Within rev-vdW-DF2 on r²SCAN+rVV10 geometries, the reaction Zn-O + NH3 → Zn-NH2 + H-O of one molecule with one Zn-O bond in amorphous InGaZnO4 (at one 1.95 Å bond picked for a low transition state and for a low product, with the attacked Zn bonded to 4 O, and the leaving O to 2 Zn, 1 Ga and 1 In at angles of 90°, 104° and 157° to the bond) (remark: not checked against measurements; a learned potential made the glass; other bonds change too; the search is unsure in glasses with a metal) is found to have an insertion energy of the intact molecule from the gas phase to a site beside the bond in the empty glass of -0.60 eV.
Within ωB97X-D3(BJ), a gas-phase ligand-exchange intermediate (reactants TaH<sub>2</sub>Cl<sub>3</sub> + BH<sub>3</sub>, products TaH<sub>3</sub>Cl<sub>2</sub> + BH<sub>2</sub>Cl) (singlet, with both the reactant and the product bonds) is found to have a distance between the Ta and Cl atoms whose bond is broken in the reaction of 2.60 angstrom, a Ta–Cl Mayer BO (bond cleaved in the reaction) of 0.45, a distance between the B and H atoms whose bond is broken in the reaction of 1.27 angstrom, a B–H Mayer BO (bond cleaved in the reaction) of 0.64, a separation of the tantalum and hydrogen atoms between which the reaction forms a bond of 2.02 angstrom and a Mayer bond index of the Ta-H bond that the reaction creates of 0.31.